[MACE-MPA-0 (machine-learned potential)] ZnSn2O5 (C2/c): lowest zone-center optical phonon frequency (negative if imaginary) = -26.53 cm^-1
[r2SCAN meta-GGA] VTaSe₄ (P2/c) (remark: doubtful): lowest zone-center optical phonon frequency (negative if imaginary) = -130.2 cm^-1
[EAM (force field)] Zr₂FeCo (P4/mmm): lowest zone-center optical phonon frequency (negative if imaginary) = 137.6 cm^-1
[EAM (force field)] FePd₃ (I4/mmm): lowest zone-center optical phonon frequency (negative if imaginary) = 137.5 cm^-1
[r2SCAN+D3(BJ)] CS₂ (P4₂/mnm), at 3 GPa: lowest zone-center optical phonon frequency (negative if imaginary) = 86.53 cm^-1
[r2SCAN+D3(BJ)] C₂H₃AuClN (P2₁/m), at 1 GPa: lowest zone-center optical phonon frequency (negative if imaginary) = 27.55 cm^-1
[DFT (PBEsol)] LiBa₂AgP₂ (P6̄m2): lowest zone-center optical phonon frequency (negative if imaginary) = 67.82 cm^-1
[MACE-MPA-0+D3(BJ) (machine-learned potential)] LiSeO₄ (P1̄): lowest zone-center optical phonon frequency (negative if imaginary) = 92.87 cm^-1
[MACE-MPA-0 (machine-learned potential)] ScRh₄Ga₃ (R3̄m): lowest zone-center optical phonon frequency (negative if imaginary) = 100.9 cm^-1
[MACE-MPA-0 (machine-learned potential)] BaLi₂Al (Cmcm): lowest zone-center optical phonon frequency (negative if imaginary) = 40.70 cm^-1
[HSE06 hybrid DFT] NbPt₂Co (P4/mmm): lowest zone-center optical phonon frequency (negative if imaginary) = 71.78 cm^-1
[PET-OMAD-S (machine-learned potential)] In₂ScAl₂N₅ (I4̄m2): lowest zone-center optical phonon frequency (negative if imaginary) = 83.98 cm^-1
[r2SCAN+D3(BJ)] C₁₈H₁₀F₃NO₆S₄ (P1̄), at 3 GPa: lowest zone-center optical phonon frequency (negative if imaginary) = 35.01 cm^-1
[PET-MAD-S 1.6 (machine-learned potential)] CdSb₂ (I4₁22): lowest zone-center optical phonon frequency (negative if imaginary) = 39.46 cm^-1
[r2SCAN+rVV10] C₁₀HgMn₂O₁₀ (P1̄): lowest zone-center optical phonon frequency (negative if imaginary) = 49.74 cm^-1
[SevenNet-0 (machine-learned potential)] VFe₆Ir (P4/mmm): lowest zone-center optical phonon frequency (negative if imaginary) = 31.30 cm^-1
[EAM (force field)] TiCo₅ (Cm): lowest zone-center optical phonon frequency (negative if imaginary) = 88.30 cm^-1
[MACE-MPA-0 (machine-learned potential)] PdGeSi (P4/nmm): lowest zone-center optical phonon frequency (negative if imaginary) = 62.48 cm^-1
[MACE-MPA-0+D3(BJ) (machine-learned potential)] AuS₂TaO₇ (Cmcm): lowest zone-center optical phonon frequency (negative if imaginary) = -102.9 cm^-1
[SevenNet-l3i5 (machine-learned potential)] MgLu₂SiSe₆ (R3̄): lowest zone-center optical phonon frequency (negative if imaginary) = 57.44 cm^-1
[EAM (force field)] Mo₅Ag₃ (C2/m): lowest zone-center optical phonon frequency (negative if imaginary) = 99.09 cm^-1
[SevenNet-l3i5+D3(BJ) (machine-learned potential)] Al₂Si₄Se₁₁ (P1̄): lowest zone-center optical phonon frequency (negative if imaginary) = -73.80 cm^-1
[PET-OMat-S (machine-learned potential)] GdNiGe (P6₃/mmc) (remark: doubtful: it relaxed to a cell whose proportions differ from the given one's by over 8%): lowest zone-center optical phonon frequency (negative if imaginary) = 38.08 cm^-1
[DFT (PBEsol)] GeC (R3m), on the lattice of SiC: lowest zone-center optical phonon frequency (negative if imaginary) = 20.78 cm^-1
[PET-MAD-S 1.6+D3(BJ) (machine-learned potential)] BaSrAl₂F₁₀ (Imm2): lowest zone-center optical phonon frequency (negative if imaginary) = -121.0 cm^-1
[r2SCAN+D3(BJ)] C10H12As2 (P-1): lowest zone-center optical phonon frequency (negative if imaginary) = 31.27 cm^-1
[PET-OMat-S+D3(BJ) (machine-learned potential)] Ca4As2HBr (R-3m): lowest zone-center optical phonon frequency (negative if imaginary) = 65.38 cm^-1
[SevenNet-0 (machine-learned potential)] TbCuC₂ (Amm2): lowest zone-center optical phonon frequency (negative if imaginary) = 102.4 cm^-1
[HSE06 hybrid DFT] SrRh₂Se₆ (P3̄1m): lowest zone-center optical phonon frequency (negative if imaginary) = -38.46 cm^-1
[PET-OMat-S (machine-learned potential)] MnWCo₃ (Cc): lowest zone-center optical phonon frequency (negative if imaginary) = 67.37 cm^-1
[rVV10] C₄H₆N₂Te₂Ge (Pmmn), at 2 GPa (remark: doubtful: the cell isn't fully relaxed): lowest zone-center optical phonon frequency (negative if imaginary) = 27.80 cm^-1
[PET-OMAD-S (machine-learned potential)] V₂MoSe₈ (Cmm2): lowest zone-center optical phonon frequency (negative if imaginary) = -71.94 cm^-1